With optB88-vdW, we obtain for In6N2P3Sb (Pm) a N(E) within ~0.4 eV of E_F of 0.106 states/eV per atom.
Calculations on the (100) surface of Au5BiS4 (P-1) (8.1 Å film) with DFT-HSE06 yield a calculated bandgap of 1.5 eV.
With DFT-HSE06, we obtain for a neutral N vacancy (site 1 of 6) in HfNb3V2N6 (P3m1) (48-atom cell) a N(E) within ~0.4 eV of E_F of 0.245 states/eV per atom.
Calculations on a neutral missing Ru atom (VRu) in RuAg2Zn5 (Fmmm, orthorhombic) (32 atoms per supercell) with r2SCAN+SOC yield a N(E) within ~0.4 eV of E_F of 0.329 states/eV per atom.
With DFT-PBEsol, we obtain for SrPd2ZnAl (I-4m2, tetragonal) (remark: without LO-TO splitting) a highest Γ-point phonon frequency of 266 cm-1.
With DFT-PBEsol, we obtain for a thin (0001)-oriented layer of Au8AgZn6 (~11 Å thick, indexed on the ordered crystal's axes, outermost Au replaced by Cu) an average nearest-neighbor distance ⟨d_NN⟩ of 2.526 Å, a z_max − z_min of the atomic positions of 8.173 Å and a separation between a replacement atom and the closest atom in the rest of the thin film of 2.448 Å.
With DFT-PBEsol, we obtain for the (11-20) surface of RuCoNi2 (P-6m2, hexagonal) (7.6 Å slab) a N(E) within ~0.2 eV of E_F of 1.589 states/eV per atom, a spin polarisation of the electronic states near the Fermi level of -36.85 % and a highest spin magnetic moment among all atomic sites of 1.942 μB.
With DFT (LDA), we obtain for TiS2 (P-3m1, trigonal) a N(E) within ~0.4 eV of E_F of 0.288 states/eV per atom.
Calculations on a neutral H interstitial in In5As3Sb2 (C2/m) (30-atom cell, from the pure elements) with DFT (LDA) (remark: doubtful: it includes the strain energy of another functional's geometry) yield a formation energy E_f of 0.0 eV.
With DFT-r2SCAN, we obtain for Cu2Al2STe3 (C2, monoclinic) a Θ_D (elastic) of 276.8 K.
With DFT-r2SCAN, we obtain for the (11-20) surface of NiPtBi2 (P-3m1) (8.5 Å film) an E_vac − E_F of 4.4 eV.
Calculations on Mn2IrAl (F-43m, cubic) with MACE-MPA-0 (machine-learned potential) yield a bulk modulus K of 151 GPa.